monoclinic TlCl2Br in Cm, no. 8, freestanding sheet, 1 layer by r2SCAN+D3(BJ) (remark: doubtful) -> electron affinity 5.31 eV
monoclinic RuInO4 in P2/c, no. 13, (010) slab, 11.4 Å film by r2SCAN (remark: not the ground state; doubtful: two programs disagree under PBEsol) -> magnetization M 0.50 μB/atom
trigonal NaLiZnTe2 in P3m1, no. 156, (11-20) slab, 11.0 Å film by optB88-vdW -> calculated direct gap Eg,dir 1.563 eV
NaHgSe in C2/m, (010) surface, 8.0 Å film by LDA -> electron affinity 3.50 eV
tetragonal Pd3Al in I4/mcm, no. 140 by PBEsol -> electronic density of states near the Fermi level (within about 0.2 eV) 0.540 states/eV per atom, arithmetic mean of the Voigt and Reuss shear moduli 50.02 GPa, polycrystalline Young's modulus (Hill) 137.7 GPa, elastic constant C11 299.8 GPa, elastic constant C12 103.0 GPa, elastic constant C13 156.4 GPa
rhombohedral CaInB2O6 in R-3, no. 148, silicon at the boron position (Si_B), 1 in 8 by HSE06 (remark: doubtful: the cell isn't fully relaxed) -> electronic density of states near the Fermi level (within about 0.4 eV) 0.327 states/eV per atom
AuSn2 in C2/c, (001) surface, 10.7 Å film by HSE06 (remark: doubtful) -> electronic density of states near the Fermi level (within about 0.2 eV) 0.429 states/eV per atom
hexagonal Hf2N2Se in P63/mmc, no. 194 by r2SCAN -> average electron effective mass 0.42 m0